With r2SCAN+rVV10, we obtain for Y<sub>2</sub>CaTe<sub>4</sub> [Fd-3m, #227] a magnetic moment per atom of 0.00 μB/atom. With r2SCAN, we obtain for SrC<sub>5</sub> [Cmmm, #65] a magnetic moment per atom of 0.00 μB/atom. Calculations on ZrOF<sub>2</sub>·6H<sub>2</sub>O [P2/m, #10] with r2SCAN+rVV10 yield a magnetic moment per atom of 0.00 μB/atom. With r2SCAN, we obtain for KPt6B4 [P-3m1] a magnetic moment per atom of 0.00 μB/atom. Calculations on cesium aluminum hydride (CsAlH<sub>4</sub>) [Pnma, #62] with r2SCAN+rVV10 yield a magnetic moment per atom of 0.00 μB/atom. With rev-vdW-DF2, we obtain for 3R-zirconium dichloride [R3m, #160] a magnetic moment per atom of 0.00 μB/atom. Calculations on Zn<sub>2</sub>SrN<sub>2</sub> [P-3m1, #164] with r2SCAN+rVV10 yield a magnetic moment per atom of 0.00 μB/atom. Calculations on Be<sub>12</sub>Pt [I4/mmm, #139] with r2SCAN+rVV10 yield a magnetic moment per atom of 0.00 μB/atom.